hexagonal Sc₂TlBi₃ (P-6m2, No. 187)
functional: revPBE
density of states within about 0.2 eV of the Fermi energy: 0.676 states/eV per atom